First-principles data

Task: estimate the HSE06 on r2SCAN geometries result for an O atom (bonded to 1 In, 1 Ga and 1 Zn at 1.83 to 2.15 Å) in a-InGaZnO (In:Ga:Zn = 2:1:2) (defect-free, melt-quenched sample 2) (remark: such values missed their lab check; a learned potential made the glass).
Answer: C_Q(¹⁷O) 5.21 MHz

Q: What does HSE06 on r2SCAN geometries give for an O atom (bonded to 3 In and 1 Zn; 3.21 Å from the defect) at an O vacancy holding two H (charge 0; as two H on metals; the missing O was bonded to 3 In and 1 Zn; nearest metals In at 2.1 Å, Zn at 2.3 Å, In at 2.5 Å, In at 2.6 Å and Zn at 3.4 Å) in a-InGaZnO (In:Ga:Zn = 1:1:2) (remark: such values missed their lab check; a learned potential made the glass; includes a lasting rearrangement of the glass)?
A: The C_Q(¹⁷O) is 2.04 MHz.

Q: What does DFT (r2SCAN) give for an O atom (bonded to 2 In and 1 Ga; 2.95 Å from the defect) at an O vacancy (charge 0; the missing O was bonded to 3 In and 1 Ga; nearest metals In at 2.1 Å, In at 2.1 Å, Ga at 2.2 Å, In at 2.4 Å and In at 2.6 Å) in a-InGaZnO (In:Ga:Zn = 3:1:1) (remark: such values missed their lab check; a learned potential made the glass; it may ionize in a larger cell)?
A: The C_Q(¹⁷O) is 4.02 MHz and the asymmetry η_Q of the quadrupole coupling tensor is 0.26.

Task: estimate the DFT (r2SCAN) result for an O atom (bonded to 1 In and 2 Ga; 3.45 Å from the defect) at interstitial H (charge -1; as H on metal; nearest metals Ga at 1.7 Å, Zn at 1.8 Å, Ga at 3.1 Å, In at 3.4 Å and In at 3.5 Å) in amorphous InGaZnO4 of low density (4.75 g/cm³) (remark: such values missed their lab check; a learned potential made the glass; usually not the lowest form at this charge).
Answer: C_Q(¹⁷O) 4.75 MHz and asymmetry η_Q of the quadrupole coupling tensor 0.23

Task: estimate the HSE06 on r2SCAN geometries result for an O atom (bonded to 3 In and 1 Zn; 2.95 Å from the defect) at an O vacancy holding one H (charge -1; as H on metal; the missing O was bonded to 3 In and 1 Zn; nearest metals In at 1.8 Å, In at 2.0 Å, Zn at 2.1 Å, In at 3.2 Å and In at 3.4 Å) in amorphous In-Zn oxide (In:Zn = 2:1) (remark: such values missed their lab check; a learned potential made the glass; it may ionize in a larger cell; metals trap two of the electrons, and in HSE06 such forms are almost never as stable as charge +1; includes a lasting rearrangement of the glass).
Answer: C_Q(¹⁷O) 2.48 MHz

Q: What does HSE06 on r2SCAN geometries give for an O atom (bonded to 4 Zn; 2.76 Å from the defect) at interstitial H (charge -1; as a hydroxyl; nearest metals Zn at 2.5 Å, Zn at 2.5 Å, Zn at 2.6 Å, Zn at 2.6 Å and Zn at 3.1 Å) in amorphous gallium zinc oxide with an atomic Ga:Zn ratio of 1:5 (remark: such values missed their lab check; a learned potential made the glass; metals trap two of the electrons, and in HSE06 such forms are almost never as stable as charge +1; includes a lasting rearrangement of the glass)?
A: The C_Q(¹⁷O) is 3.59 MHz.

Q: What does DFT (r2SCAN) give for an O atom (bonded to 3 In and 1 Zn at 1.98 to 2.26 Å) in a-InGaZnO (In:Ga:Zn = 5:1:3) (defect-free, melt-quenched sample 4) (remark: such values missed their lab check; a learned potential made the glass)?
A: The C_Q(¹⁷O) is 2.40 MHz and the asymmetry η_Q of the quadrupole coupling tensor is 0.70.

Q: What does LAK on r2SCAN geometries give for an O atom (bonded to 2 In and 1 Ga; 2.47 Å from the defect) at an O vacancy holding one H (charge -1; as H on metal; the missing O was bonded to 3 In; nearest metals In at 1.9 Å, In at 2.2 Å, In at 2.4 Å, In at 2.5 Å and Ga at 3.6 Å) in amorphous In-Ga-Zn oxide (In:Ga:Zn = 5:1:6) (remark: such values missed their lab check; a learned potential made the glass; it may ionize in a larger cell; metals trap two of the electrons, and in HSE06 such forms are almost never as stable as charge +1; includes a lasting rearrangement of the glass)?
A: The C_Q(¹⁷O) is 4.85 MHz.

Task: estimate the DFT (r2SCAN) result for an O atom (bonded to 4 In; to 3 In without the defect; 2.77 Å from the defect) at interstitial H (charge -1; as a hydroxyl; nearest metals In at 2.4 Å, In at 2.5 Å, In at 2.5 Å, In at 2.6 Å and In at 3.1 Å) in a-InGaZnO (In:Ga:Zn = 10:1:1) (remark: such values missed their lab check; a learned potential made the glass; it may ionize in a larger cell; metals trap two of the electrons, and in HSE06 such forms are almost never as stable as charge +1; includes a lasting rearrangement of the glass).
Answer: C_Q(¹⁷O) 2.30 MHz and asymmetry η_Q of the quadrupole coupling tensor 0.76

Q: What does LAK on r2SCAN geometries give for an O atom (bonded to 3 Ga; 3.51 Å from the defect) at interstitial H (charge +1; as a hydroxyl; nearest metals Ga at 2.4 Å, Zn at 2.4 Å, Ga at 2.6 Å, Ga at 3.1 Å and Ga at 3.2 Å) in amorphous gallium zinc oxide with an atomic Ga:Zn ratio of 5:1 (remark: such values missed their lab check; a learned potential made the glass)?
A: The C_Q(¹⁷O) is 4.95 MHz.

Q: What does DFT (r2SCAN) give for an O atom (of a hydroxyl; neighbours Ga at 2.06 Å (which has 5 O), In at 2.12 Å (5 O), Zn at 2.21 Å (4 O); H at 0.980 Å; 0.98 Å from the defect) at interstitial H (charge -1; as a hydroxyl; nearest metals In at 2.5 Å, Zn at 2.6 Å, Ga at 2.6 Å, In at 2.6 Å and In at 3.0 Å) in a-InGaZnO (In:Ga:Zn = 2:1:1) (remark: such values missed their lab check; a learned potential made the glass; it may ionize in a larger cell; metals trap two of the electrons, and in HSE06 such forms are almost never as stable as charge +1; includes a lasting rearrangement of the glass)?
A: The C_Q(¹⁷O) is -5.00 MHz and the asymmetry η_Q of the quadrupole coupling tensor is 0.30.

Task: estimate the LAK on r2SCAN geometries result for an O atom (bonded to 2 In, 1 Ga and 1 Zn at 1.82 to 2.34 Å) in a-InGaZnO (In:Ga:Zn = 3:2:1) (defect-free, melt-quenched sample 1) (remark: such values missed their lab check; a learned potential made the glass).
Answer: C_Q(¹⁷O) -2.84 MHz

Q: What does HSE06 on r2SCAN geometries give for an O atom (bonded to 2 In and 2 Zn; 3.23 Å from the defect) at interstitial H (charge +1; as a hydroxyl; nearest metals In at 2.6 Å, In at 2.7 Å, Zn at 2.9 Å, In at 3.2 Å and In at 3.3 Å) in amorphous In-Ga-Zn oxide (In:Ga:Zn = 4:2:3) (remark: such values missed their lab check; a learned potential made the glass)?
A: The C_Q(¹⁷O) is -2.23 MHz.

Q: What does HSE06 on r2SCAN geometries give for an O atom (bonded to 3 Ga and 1 Zn; 3.77 Å from the defect) at an O vacancy holding two H (charge +2; as one H on metal and a hydroxyl; the missing O was bonded to 1 In, 1 Ga and 2 Zn; nearest metals Ga at 1.7 Å, Zn at 2.1 Å, Zn at 2.3 Å, In at 2.8 Å and Ga at 3.5 Å) in a-InGaZnO (In:Ga:Zn = 1:3:2) (remark: such values missed their lab check; a learned potential made the glass)?
A: The C_Q(¹⁷O) is 3.61 MHz.

Q: What does HSE06 on r2SCAN geometries give for an O atom (neighbours Zn at 2.05 Å (which has 5 O), In at 2.11 Å (4 O), In at 2.28 Å (6 O), In at 2.32 Å (4 O); 2.62 Å from the defect) at an O vacancy holding two H (charge 0; as two H on metals; the missing O was bonded to 4 In; nearest metals In at 2.1 Å, In at 2.2 Å, In at 2.2 Å, In at 2.3 Å and Zn at 3.5 Å) in amorphous indium zinc oxide with an atomic In:Zn ratio of 1:1 (remark: such values missed their lab check; a learned potential made the glass)?
A: The C_Q(¹⁷O) is 2.53 MHz and the asymmetry η_Q of the quadrupole coupling tensor is 0.25.

Task: estimate the HSE06 on r2SCAN geometries result for an O atom (bonded to 3 In and 1 Ga; 3.65 Å from the defect) at interstitial H (charge -1; as a hydroxyl; nearest metals In at 2.6 Å, Ga at 2.6 Å, In at 2.8 Å, In at 2.8 Å and In at 3.1 Å) in amorphous indium gallium oxide with an atomic In:Ga ratio of 3:1 (remark: such values missed their lab check; a learned potential made the glass; it may ionize in a larger cell; metals trap two of the electrons, and in HSE06 such forms are almost never as stable as charge +1; includes a lasting rearrangement of the glass).
Answer: C_Q(¹⁷O) 2.32 MHz